| Formula | Case | Functional | Remark | Absolute ⁶⁷Zn C_Q (mean of 12 sites where that metal is Zn) [MHz] | Lowest absolute value of C_Q(⁶⁷Zn) across 12 Zn-occupied sites [MHz] | ⁶⁷Zn C_Q magnitude (max of 12 Zn sites) [MHz] | SD (1σ) of abs(C_Q) for ⁶⁷Zn over 12 Zn sites [MHz] | Size of the quadrupole coupling C_Q of ⁶⁷Zn (mean over the 4 sites where it's bonded to 3 O) [MHz] | Size of the quadrupole coupling C_Q of ⁶⁷Zn (mean over the 7 sites where it's bonded to 4 O) [MHz] |
|---|---|---|---|---|---|---|---|---|---|
| amorphous InGaZnO4 (cooled at 270 K/ps) | metal atom (of those within 4 Å) whose 1s level changes most at interstitial H (charge +1) | HSE06 on r2SCAN geometries | such values missed their lab check; a learned potential made the glass; some sites include a lasting rearrangement of the glass | 35.4 | 16.6 | 53.1 | 12.1 | 49.2 | 30.3 |